| crystal | symmetry | case | method | remark | result |
|---|---|---|---|---|---|
| BaSrMg₂Si₂ | P4mm, no. 99 | Sb_Si center (site 2 of 2), 1 in 16 | MS2 | doubtful | D(E) averaged from about 0.4 eV below to about 0.4 eV above E_F 0.225 states/eV per atom |
| AgTeO3 | C2/m | - | r2SCAN+D4 | - | D(E) averaged from about 0.4 eV below to about 0.4 eV above E_F 0.415 states/eV per atom |
| Hf3Fe2Ni | P4/mmm | neutral Ni-on-Fe antisite, 24-atom cell | PBEsol | - | D(E) averaged from about 0.4 eV below to about 0.4 eV above E_F 0.812 states/eV per atom |
| Ca5Sn3H | Fmmm | neutral Ca vacancy (4-fold site), 36-atom cell | PBEsol | - | D(E) averaged from about 0.4 eV below to about 0.4 eV above E_F 0.492 states/eV per atom |
| NbPd₁₄Ag | P4/mmm, no. 123 | - | HSE06 | - | D(E) averaged from about 0.4 eV below to about 0.4 eV above E_F 0.658 states/eV per atom |
| Sc₄AgZn₂Al | R3̄m, no. 166 | neutral Vac_Al center, 32-atom cell | optB88-vdW | - | D(E) averaged from about 0.4 eV below to about 0.4 eV above E_F 0.952 states/eV per atom |
| Mg2Ga | P31m | neutral Mg-on-Ga antisite (site 2 of 2), 54-atom cell | PBEsol | - | D(E) averaged from about 0.4 eV below to about 0.4 eV above E_F 0.344 states/eV per atom |
| ordered InTe₀.₅Se₀.₅ | R3̄m, no. 166 | neutral Vac_In center, 28-atom cell | rVV10 | - | D(E) averaged from about 0.4 eV below to about 0.4 eV above E_F 0.418 states/eV per atom |
| Mn2CoGa | F-43m | - | r2SCAN+rVV10 | - | D(E) averaged from about 0.4 eV below to about 0.4 eV above E_F 0.389 states/eV per atom; spin polarization near the Fermi level 12.87 %; maximum local spin moment 3.664 μB |
| LaRh2Zn3 | P6/mmm | Pt substituting for Rh, 1 in 12 | vdW-DF2 | - | D(E) averaged from about 0.4 eV below to about 0.4 eV above E_F 0.494 states/eV per atom |
| IrCo₁₄Ni | P4/mmm, no. 123 | - | PBEsol | - | D(E) averaged from about 0.4 eV below to about 0.4 eV above E_F 1.221 states/eV per atom; spin polarization near the Fermi level -48.35 %; maximum local spin moment 1.768 μB |
| VPdNi₄ | F4̄3m, no. 216 | Au_Pd center, 1 in 4 | vdW-DF3-opt2 | - | D(E) averaged from about 0.4 eV below to about 0.4 eV above E_F 1.035 states/eV per atom |